Calculations on InFeTeO6 (space group P-421m, no. 113) with HSE06 yield a theoretical band gap of 3.21 eV.

Calculations on VNbN2 (space group P63/mmc, no. 194) with r²SCAN yield a theoretical band gap of 0.00 eV.

Calculations on ReO3-type ZrCaF6 with HSE06 yield a theoretical band gap of 9.26 eV.

Calculations on VCu2O3 (space group C2/m, no. 12) with r2SCAN+U yield a theoretical band gap of 0.00 eV.